Calculated properties

PET-MAD-S 1.6 (machine-learned potential) run on ordered In₀.₅Al₀.₅N (space group P3m1), biaxially strained by -0.5% in the (112̄0) plane finished: cell volume per atom = 13 Å^3/atom
LDA run on LaBiO₂Te (space group I4mm), fixed LaYO₂Te cell finished: calculated min. direct gap = 1.519 eV
r²SCAN run on TaNb₂Au₆ (space group R3̄m), P = 6 GPa finished: a = 7.987 Å, unit cell dimension c = 8.165 Å, mass per unit volume = 17.10 g/cc, average nearest-neighbour interatomic distance = 2.677 Å, shortest bond length from Au to its first coordination sphere = 2.660 Å, longest Au–X distance (X = first-shell neighbor) = 2.994 Å
PBEsol run on PdPt₂In₃ (space group P3̄m1) finished: heat of formation = -0.4 eV/atom
r²SCAN run on zinc metavanadate (space group Amm2), P = 2 GPa finished: volume change = -2.644 %
BLYP run on La3In2 (space group Immm), -2.4% biaxial strain in the (010) plane (remark: doubtful: it relaxed to a cell whose proportions differ from the given one's by over 8%) finished: cell volume per atom = 34 Å^3/atom
HSEsol run on ordered AlSb₀.₆As₀.₄ (space group Cm) finished: calculated bandgap energy = 1.6 eV
HSE06 run on Pd5Zn2Cu (space group I4/mmm) finished: heat of formation = -0.5 eV/atom
rVV10 run on selenium dioxide (space group Pmc2₁), +3% [010] uniaxial strain (remark: doubtful: it relaxed to a cell whose proportions differ from the given one's by over 8%) finished: lowest q = 0 optical phonon frequency ν_opt (minus sign if imaginary) = 28.92 cm-1
r²SCAN run on CaPtP (space group P6₃/mmc) finished: mass per unit volume = 7.362 g/cc, average nearest-neighbour interatomic distance = 2.603 Å, a = 4.029 Å, unit cell dimension c = 8.542 Å, mean Pt-site bond distance (CN = 3) = 2.326 Å
PET-MAD-S 1.6 (machine-learned potential) run on SrCaLa₄In₂N₂ (space group I4/mmm) (remark: doubtful: the cell and its end members may not have kept one structure) finished: mixing energy relative to SrLa₂InN and CaLa₂InN in the P4/mmm structure = 1.926 meV per atom
PBEsol run on Mn₃Ni₂ (space group Immm) finished: heat of formation = 0.1 eV/atom
HSE06 run on NbWMoC₃ (space group Amm2) finished: density of states N(E) averaged over approximately EF ± 0.2 eV = 0.399 states/eV per atom
BEEF-vdW run on LaInGaAl₂ (space group Cmcm) finished: density of states N(E) averaged over approximately EF ± 0.4 eV = 0.502 states/eV per atom
r2SCANh run on tetradymite-type Te₂Bi₂Se finished: calculated bandgap energy = 0.8 eV [measured: band gap = 0.3 eV]
B1WC run on ScAl₄As₅ (space group I4̄) finished: calculated min. direct gap = 2.623 eV
LDA run on CuGeP₂ (space group I4̄2d) finished: heat of formation = -0.1 eV/atom
HISS run on BaScSiF (space group P4/nmm), +1.5% biaxial strain in the (100) plane (remark: without LO-TO splitting) finished: highest optical phonon frequency at Γ = 325 cm-1
PBEsol run on Ba2AuSb (space group Fm-3m) finished: cell volume per atom = 33 Å^3/atom
r²SCAN run on Ga₅N₃As₂ (space group R3m) finished: cell volume per atom = 16 Å^3/atom
PBEsol run on TiPt₅P (space group P4/mmm), shear strain of +2.25% between the [110] and [001] directions (remark: without LO-TO splitting) finished: highest optical phonon frequency at Γ = 360 cm-1
r²SCAN run on Mg₂HfTiO₆ (space group R3) (remark: without LO-TO splitting) finished: highest optical phonon frequency at Γ = 773 cm-1
rVV10 run on Zr₃S₂Se₃Te (space group P3m1) finished: heat of formation = -1.4 eV/atom
optPBE-vdW run on Sc₃AgGa₂ (space group P4/mmm) finished: lowest q = 0 optical phonon frequency ν_opt (minus sign if imaginary) = 82.07 cm-1
r2SCAN+D3(BJ) run on CaBi₂ZrO₆ (space group R3), P = 6 GPa finished: ε(0) = 36
MACE-MPA-0 (machine-learned potential) run on IrPdAl₄ (space group C2/m) (remark: without LO-TO splitting) finished: highest optical phonon frequency at Γ = 407 cm-1
PBEsol run on GeN3Cl (space group P21/m) finished: cell volume per atom = 17 Å^3/atom
LDA run on Ba₄MgS₅ (space group R3̄m) finished: calculated min. direct gap = 2.210 eV
PBEsol run on AgLaRu2Ge2 (space group P4mm) finished: C33 = 175.4 GPa, C44 = 6.04 GPa, isotropically averaged Drude plasma energy = 2.133 eV, Drude ħω_p (ab-plane component) = 2.399 eV, ħω_p,c = 1.462 eV, direction-averaged ρλ = 35.14 10⁻¹⁶ Ω m²
r²SCAN run on ordered Ga₀.₄Al₀.₆P (space group R3m), P = 4 GPa (remark: without LO-TO splitting) finished: highest optical phonon frequency at Γ = 493 cm-1
r²SCAN run on Ag₅Zn (space group Pmmm) finished: cell volume per atom = 17 Å^3/atom
HISS run on LaGaTe₂ (space group Pmc2₁) finished: harmonic average of the effective mass of holes over crystal directions = 0.327 m_e, Voigt–Reuss–Hill shear modulus = 34.83 GPa, Hill-averaged Young's modulus = 85.81 GPa, highest Gamma-point phonon wavenumber of the calculated cell = 194.8 cm-1, VRH Poisson's ratio = 0.232, polycrystalline longitudinal elastic wave velocity vl = 3.901 km/s